First-principles data

Q: What does r2SCAN give for MoTi3N2 in Imm2, #44 (biaxially strained by -1% in the (100) plane)?
A: The strain energy E_s is 1.564 meV/atom and the average in-plane normal stress (+ tensile, − compressive) is -2.133 GPa.

Q: What does PBE+D3 give for ZnPb3S4 in R-3m, #166?
A: The volume per atom is 23.7 Å³ per atom.

Q: What does PET-OMat-S (machine-learned potential) give for AlCu3 in P4/mmm, #123 (uniaxial strain ∥ [001]: -1.5%)?
A: The lowest zone-center optical phonon frequency (negative if imaginary) is 146.7 1/cm.

In the lab, HfSrO3 (Pm-3m) shows a = 4.08 Å (E2_1 (perovskite type), listed as cubic, diffraction). In the lab, HfSrO3 (perovskite) shows a density of 7.74 g/cm³ (from unit-cell volume).
Q: What does PBE give for cubic perovskite HfSrO3?
A: The ρ is 7.325 g cm⁻³, the average distance from each atom to its closest neighbor is 2.244 angstrom, the unit-cell edge length a is 4.145 angstrom and the mean bond length between the Hf site and its 6 nearest neighbours is 2.072 angstrom.

Task: estimate the PET-MAD-S 1.6 (machine-learned potential) result for ZrAlN2 in R-3m, #166.
Answer: C44 133.0 GPa, polycrystalline Poisson's ratio ν (Hill average) 0.246, longitudinal wave velocity of the polycrystalline aggregate 8.569 km s⁻¹, v_t (polycrystal) 4.974 km s⁻¹ and θ_D^el 756.0 K

Task: estimate the PBE+U result for K2Ni3ZrF12 in R-3m.
Answer: volume per atom 16.6 Å³ per atom

Task: estimate the TASK result for TiPtS4 in P2/m (on the lattice of HfPtS4).
Answer: direction-averaged hole mass m_h (harmonic mean) 0.687 mₑ

Q: What does PBE give for BaCaNb2O6 in P4/mmm?
A: The average DOS within approximately ±0.2 eV of the Fermi level is 0.239 states/eV per atom.

Q: What does PET-OMAD-S (machine-learned potential) give for WTiO5 in Pmc2_1, #26 (biaxially strained by +1% in the (001) plane)?
A: The volume per atom is 16.9 Å³ per atom.

Q: What does PBEsol give for ZnNi in R-3m, #166?
A: The ΔE_f is -0.15 eV/atom.

Measurements on Ni (Fm-3m) find a saturation moment per atom of 0.6 μB (bulk value).
Task: estimate the rSCAN result for Ni in Fm-3m.
Answer: total magnetic moment per atom 0.73 μB per atom

Q: What does PBEsol give for CdBe3O4 in Pm, #6 (biaxially strained by +1.5% in the (001) plane)?
A: The strain energy E_s is 3.335 meV/atom and the average in-plane normal stress (+ tensile, − compressive) is 3.938 GPa.